DFT results

Compound; Space group; System; Theory; Change of the cell's net moment with one He atom added [μB]
Ba₂Zr₅N₈; Cm; Heᵢ center; r²SCAN; 0.00
Ba₂Zr₇O₁₆; R-3; Heᵢ center; r²SCAN; 0.00
CaPd₂O₅; Pbam; Heᵢ center; r²SCAN; 0.00
Lu₄Zr₂Nb₄GeC₈; P2/m; Heᵢ center; r²SCAN; 1.33
Ca₃N₄; P-1; Heᵢ center; r²SCAN; 0.00
NaWO₃; Pnma; Heᵢ center; r²SCAN; 0.00
Sc₂HfIr; Cmcm; Heᵢ center; r²SCAN; 0.00
LuNb₃O₆; P6₃22; Heᵢ center; r²SCAN; 0.00
Ni₂GaSi₃; C222₁; Heᵢ center; r²SCAN; 0.00
Na₂Pd₃Pt₃GeSi₃; Pm; Heᵢ center; r²SCAN; 0.00
HfO2; R-3; interstitial He; r²SCAN; 0.00
Sc6Zr2WC8; R-3; interstitial He; r²SCAN; 0.00
Hf₅Ga₃; P6₃/mcm; Heᵢ center; r²SCAN; 0.00
Ba₂AcSF₅; P4/nmm; Heᵢ center; SCAN; 0.00
Ta₆Ir₅Pt₂Sn₄Sb₃; C2; Heᵢ center; r²SCAN; 0.00
Na₂CrO₃; Cc; Heᵢ center; r²SCAN; 0.00
Ni₃Rh₃GeAs₃; P-6m2; Heᵢ center; r²SCAN; 0.00
Ta₆Ir₇Ge₂As₅; P1; Heᵢ center; r²SCAN; 0.00
ZrIrSb; F-43m; Heᵢ center; r²SCAN; 0.00
Hf₂Ta₄Os₂Rh₅Sb₅Te₂; C2; Heᵢ center; r²SCAN; 0.00
Rh3GaSb; P3m1; interstitial He; r²SCAN; 0.00
GdFeO3-type NaPaO₃; -; Heᵢ center; r²SCAN; 0.00
Lu₆Os₆Ga₁₆Si; Fm-3m; Heᵢ center; MS2; 0.00
Ti₇N₈; Fm-3m; Heᵢ center; r²SCAN; 0.00